r²SCAN on HSE06 geometries gives the (Mg(Al) + V(N)) complex in aluminum nitride (charge +1, spin 1/2, about Cs symmetry, nucleus: Al with 4 N at 1.87 to 1.92 Å, 2.98 Å from the atom with the most spin, mean of 2 alike) (remark: the isotropic part lacks core polarization) an a_iso(²⁷Al) of 7.52 MHz and a ²⁷Al dipolar hyperfine coupling b (A∥ = a_iso + 2b) of 0.61 MHz.